First-principles data

[r²SCAN+rVV10] AgAsO4 in C2/c, monoclinic: net spin moment = 0.00 μB per atom
[AMSET without the carriers' screening of phonons (r²SCAN's bands fitted to HSE06's, with spin-orbit coupling)] Bi2CuSe3Cl in C2/m, monoclinic, temperature: 900, bands: hse06, carriers: electrons, doping: 19: AMSET thermopower at n = 10¹⁹ cm⁻³ and T = 900 K = -321 μV K⁻¹, maximum n-type power factor at 900 K (AMSET) = 2.4 μW/(cm K²), n-type PF_max at 900 K (AMSET, best axis) = 5.4 μW/(cm K²), n-type power factor anisotropy at 900 K (AMSET, best-axis peak over worst-axis value at the same doping) = 6.4, ZT at optimal n-type doping (T = 900 K, assumed κL) = 0.20
[r2SCAN meta-GGA] Li4Sr3Ge2N6 in C2/m, monoclinic: B0 = 92 GPa
[r2SCAN meta-GGA] CaCu2As2 in I4/mmm: density = 5.91 g/cm³, decomposition energy (negative if stable) = 28 meV per atom, atomisation energy per atom = 3.68 eV per atom, DOS(EF) = 0.34 per eV per atom
[anisotropic Eliashberg theory in r²SCAN] ScZrN2 (scandium zirconium nitride) in R-3m, rhombohedral: Tc (anisotropic Eliashberg, r2SCAN, any SOC correction included) = 4.1 K
[r2SCAN meta-GGA] intermetallic FePt4(231) surface in I4/m, tetragonal: surface energy = 1.82 J/m^2
[r²SCAN+rVV10] NaAlTe2 in I4/mcm, (100) surface: surface energy = 0.26 J/m^2
[r2SCAN meta-GGA] zinc silicon nitride in I-42d, tetragonal, temperature: 300: lattice contribution to the thermal conductivity at 300 K, maximized over direction (Boltzmann equation, r2SCAN functional) = 57.87 W/m-K, direction-averaged phonon thermal conductivity of the isotopically pure crystal at 300 K from the Boltzmann transport equation with r2SCAN = 56.66 W/m-K, 4ph scattering rate Γ_4ph normalised by the total rate for heat-carrying modes at 300 K (BTE with r2SCAN force constants) = 3.7 %, cutoff MFP giving half of the total lattice thermal conductivity at 300 K by the BTE with the r2SCAN meta-GGA = 635.5 nm, lattice thermal conductivity along the a axis at 300 K from the Boltzmann transport equation with r2SCAN = 52.26 W/m-K, r2SCAN lattice thermal conductivity κL in the b direction at 300 K from the phonon Boltzmann equation = 52.26 W/m-K
[r2SCAN meta-GGA] matlockite-type lead fluorobromide: E_form = -1.86 eV per atom
[r2SCAN meta-GGA] Fe14CoGa in Cmmm: density = 8.02 g/cm³, decomposition energy (negative if stable) = 6 meV per atom, atomisation energy per atom = 4.62 eV per atom, DOS(EF) = 0.45 per eV per atom
[r²SCAN+rVV10] MgBe2As2 (magnesium beryllium arsenide) in P-3m1, trigonal: density = 4.05 g/cm³, decomposition energy (negative if stable) = -62 meV per atom, atomisation energy per atom = 3.59 eV per atom
[DD-r²SCANH with spin-orbit coupling] Sr3Ge2As4 in P21/c: theoretical electronic band gap = 1.48 eV